BeZn4SeTe4 (Imm2) by PBEsol → static k value 10.8
ScSF (P4/nmm) by r²SCAN (remark: doubtful) → static k value 21.1
Sr2CdPAs (P21/m) by PBEsol (remark: doubtful) → static k value 21.8
ilmenite-type ZnTiO3 (R-3), +0.75% uniaxial strain along [0001] by r²SCAN → static k value 24.6; vs experiment: unstrained ZnTiO3 (R-3): static permittivity 21 (ceramic, at microwave frequency)
Na2LaBiSe4 (P2/m) by PBEsol → static k value 26.1
Tl₃NbO₄ (Imm2), under 4 GPa pressure by r²SCAN → static k value 16.6
Sr₂SiO₄ (I4/mmm) by PBEsol → static k value 16.6
LaYO₂F₂ (P4mm) by r²SCAN → static k value 15.0